Calculated properties

Crystal	Space group	Method	Bulk modulus [GPa]
orthorhombic Li2Sr2AsP	Pmc2_1	PBEsol	44
orthorhombic MnAl3	Fmmm	PBEsol	127
K2HSBr	P21/m	PBEsol	15
tetragonal V2MoWPd8	I4/mmm	SevenNet-l3i5 (machine-learned potential)	214